First-principles data

- rock-salt AgCl [Fm-3m], +1.5% shear strain between [001] and [110]: PBE strain energy E$_s$ 0.131 meV atom⁻¹, τ$_{shear}$ 0.089 GPa